* SrLi2Hg2P2 [R-3m]: rSCAN density of states within about 0.2 eV of the Fermi level 0.553 states/eV per atom
* Al3Ir2Ru4Ti3 [P-3m1], on the lattice of Ti3Ru4Ni2Al3: r²SCAN (remark: doubtful: the average over energy may be far from the value at the Fermi level itself, and can even change the other way) density of states within about 0.4 eV of the Fermi level 0.462 states/eV per atom
* Pd3Mo [P63/mmc]: PBEsol density of states within about 0.2 eV of the Fermi level 0.895 states/eV per atom, shear modulus (Hill average) 94.38 GPa, Young's modulus (Hill average) 250.1 GPa, elastic constant C11 386.3 GPa, elastic constant C12 185.0 GPa, elastic constant C13 146.0 GPa
* BiIn2CuSe2 [I-4m2]: PET-MAD-S 1.6 (machine-learned potential) bulk modulus 49 GPa
* BiYRbH [R3m], on the lattice of RbInBiH: r²SCAN calculated band gap 1.73 eV
* Ag2AsOF5 [Imm2]: PBEsol+D3 electron effective mass 0.54 electron masses
* BiCaAsO6 [P312]: SevenNet-0 (machine-learned potential) volume 13.7 Å³ per atom
* corundum-type Ta2Mg4O9, +1.5% biaxial strain in the (0001) plane: PBEsol electron effective mass 0.93 electron masses
* Al4RhLa2Ge2 [I4/mmm]: r2SCAN+D3(BJ)+SOC density of states within about 0.2 eV of the Fermi level 0.436 states/eV per atom
* InCd2AuS4 [I-42m]: LMBJ hole mass (harmonic mean over directions) 0.643 m_e
* InRu4Zr5 [P4/mmm], +2.4% uniaxial strain along [100]: PET-OMAD-S (machine-learned potential) energy relative to the unstrained cell 6.316 meV/atom, uniaxial stress, positive in tension 4.670 GPa
* In5P3Sb2 [Imm2]: PET-MAD-S 1.6 (machine-learned potential) lowest optical phonon at the zone centre (negative if imaginary) 41.38 cm⁻¹
* Al2GaZr [P4/mmm]: LDA bulk modulus 112 GPa
* RhRb3O4 [I4/mmm]: HSE06 calculated band gap 1.05 eV
* CrCo2 [Cmcm], -2% biaxial strain in the (001) plane: r²SCAN calculated band gap 0.00 eV
* Co6NiPd [Pm], Pm order with 67% unlike pairs: r²SCAN density of states within about 0.4 eV of the Fermi level 0.781 states/eV per atom, spin polarisation near the Fermi level -67.15 %, largest spin moment on one atom 1.961 μB, energy relative to the Pmm2 order -2.196 meV/atom